DFT (r2SCAN) predicts that the (110) face of Ag2B2Te3Se in C2 has a surface formation energy of 0.27 J m-2.
r²SCAN+rVV10 predicts that the (100) face of zinc-blende CdSe in F-43m has a surface formation energy of 0.58 J m-2.
DFT (r2SCAN) gives the (11-20) face of HfFe6Ge6-type GdMn6Ge6 a surface formation energy of 1.36 J m-2.
DFT (r2SCAN) predicts that the (100) surface of Lu2MgS4 in Fd-3m has a surface formation energy of 0.68 J m-2.
DFT (r2SCAN) gives the (111) face of Mo2Si in I4/mcm a surface formation energy of 2.59 J m-2.
r²SCAN+rVV10 predicts that the (110) face of InAs2Te in P4/mmm (remark: perhaps lowered by a distortion) has a surface formation energy of 0.20 J m-2.
r²SCAN+rVV10 predicts that the (120) surface of Li5AsSe4Br2 in Amm2 (remark: perhaps lowered by a distortion) has a surface formation energy of 0.34 J m-2.
DFT (r2SCAN) predicts that the (001) face of CaPr2 in I4/mmm has a surface formation energy of 0.61 J m-2.